formula	method	length of the Si–C bond in the adsorbed state [Å]	max. C-C bond length (adsorbate) [Å]
c-CH(SiH₂)CHCHCHCH adsorbed on HfSi(210) with Si termination (cell axes b < c < a)	rev-vdW-DF2	1.95	1.54